{"formula": "Al2CO", "sg": "I-42d, no. 122", "xc": "HSE06", "cell parameter a [Å]": 4.406, "c lattice constant [Å]": 9.177, "density ρ [g/cm³]": 3.056, "mean nearest-neighbour distance [Å]": 1.922, "observed": "Al2CO (wurtzite type, P63mc): density = 3.09 g/cm³ (X-ray density, x-ray diffraction)"}
{"formula": "AgGeSb", "sg": "F-43m, no. 216", "xc": "PBEsol", "min. optical phonon freq. at Γ (imag. as negative) [1/cm]": 81.17}
{"formula": "Mg2Zn3SSe4", "sg": "R3m, no. 160", "case": "(10-10)-plane biaxial strain: +1.6%, cell clamped out of plane", "xc": "PET-OMat-S (machine-learned potential)", "remark": "without LO-TO splitting", "highest Γ-point phonon frequency [1/cm]": 312}
{"formula": "YCu3Sb2", "sg": "P-3m1, no. 164", "xc": "r²SCAN", "remark": "without LO-TO splitting", "highest Γ-point phonon frequency [1/cm]": 176}
{"formula": "Sb4Al4P3As5", "sg": "Cm, no. 8", "xc": "PBE0", "volume [A^3/atom]": 26.6}
{"formula": "In", "sg": "R-3m", "xc": "PBEsol", "density ρ [g/cm³]": 7.446, "mean nearest-neighbour distance [Å]": 3.301, "cell parameter a [Å]": 3.311, "c lattice constant [Å]": 24.27, "shortest In–X distance (X any atom) [Å]": 3.297, "observed": "In (face-centred tetragonal, I4/mmm): density = 7.3 g/cm³ (293 K)"}
{"formula": "CoRh3Sn8", "sg": "P422, no. 89", "xc": "PBEsol", "min. optical phonon freq. at Γ (imag. as negative) [1/cm]": 54.49}
{"formula": "Ti2WMoS2Se6", "sg": "Pmm2, no. 25", "xc": "vdW-DF-cx", "density of states within about 0.4 eV of the Fermi energy [states/eV per atom]": 0.567}
{"formula": "B6N5Sb", "sg": "Pmm2, no. 25", "xc": "HSE06", "calculated band-gap energy [eV]": 0.00}
{"formula": "ordered Cd0.75Hg0.25Te", "sg": "P-43m, no. 215", "xc": "Stillinger-Weber (force field)", "volume [A^3/atom]": 33.9}
{"formula": "HfNbRuZn", "sg": "I4/mmm, no. 139", "xc": "PBEsol", "remark": "without LO-TO splitting", "highest Γ-point phonon frequency [1/cm]": 217}
{"formula": "MAX-phase V2CGe", "case": "shear strain of +3.38% between the [1-100] and [11-20] directions", "xc": "r²SCAN", "room-temperature resistivity [uOhm cm]": 27.5, "observed": "unstrained V2CGe (P63/mmc): resistivity = 36 μΩ cm (300 K)"}